Q: What does B3PW91 give for Al₂BAs₃ in P3m1?
A: The theoretical band gap is 1.6 eV.